BEEF-vdW, on RPBE's structures gives the (20-1) facet of RbZn2VMoO8 in No. 14 (remark: relaxed again to a volume 14% larger than its try's) a H2O adsorption energy (BEEF-vdW) of -0.55 eV, a NH3 adsorption energy (BEEF-vdW) of -0.84 eV and a ΔE(*H2O) − ΔE(*NH3) from DFT with BEEF-vdW of 0.29 eV.